First-principles data

- monoclinic hafnium dioxide, boron in an interstitial position, charge 0, spin 1/2, about C1 symmetry, nucleus: O with 3 Hf at 2.01 to 2.11 Å, 2.63 Å from the atom with the most spin: DD-PBE0 on HSE06 geometries (remark: this charge is never the stable one) ¹⁷O Fermi contact term -13.4 MHz, axial component of the ¹⁷O hyperfine tensor, (A∥ − A_iso)/2 -3.16 MHz, electric quadrupole interaction constant eQV_zz/h of O-17 0.81 MHz, net unpaired spin inside the atomic Voronoi polyhedron 0.025 electrons
- α-quartz silicon dioxide, oxygen vacancy paired with tin substituting for silicon, charge +1, spin 1/2, about C1 symmetry, nucleus: O with 1 Si at 1.60 Å and 1 Sn at 1.94 Å, 1.94 Å from the atom with the most spin: r2SCAN on HSE06 geometries (remark: this charge is never the stable one; in a test radical the isotropic part was over 25% off the all-electron value) ¹⁷O Fermi contact term -76.0 MHz, axial component of the ¹⁷O hyperfine tensor, (A∥ − A_iso)/2 -13.1 MHz